DFT results

r2SCAN+rVV10 gives PtP2S6 [R3] an exfoliation energy of 17.1 meV/Å², an exfoliation energy of 55 meV/atom and a layer ionisation energy of 6.43 eV.